Calculated properties

compound, symmetry, case, theory, electron effective mass m* [m₀]
cubic KCdF3, -, -, DFT-PBEsol, 0.44
KH2PO3S, Cm, +3% biaxial strain in the (100) plane, rSCAN, 0.46